DFT results

Compound; Case; Theory; Remark; Core-level F 1s binding-energy shift (relative to F bonded to Si in gaseous SiMe3F, after adding the adsorbate-free surface's work function) [eV]; Initial-state part of the F 1s shift (relative to F bonded to Si in gaseous SiMe3F, after adding the adsorbate-free surface's work function) [eV]; Final-state (screening) part of the F 1s shift (relative to F bonded to Si in gaseous SiMe3F, after adding the adsorbate-free surface's work function) [eV]
bare Ru(0001) surface; F atom (bonded to Si, and to Ru of the surface) of intact adsorbed SiMe3F, adsorbed at a surface density of 0.99 × 10¹⁴ per cm²; r2SCAN ΔSCF on r2SCAN+rVV10 geometries; "not checked against measurements; at best metastable, as a reacted form is lower"; -0.81; 1.86; -2.67